1. orthorhombic HfTi2N in Cmmm, Si incorporated on the Ti sublattice (Si_Ti), 1 in every 18 substituted: SevenNet-0 (machine-learned potential) substitutional energy 0.12 eV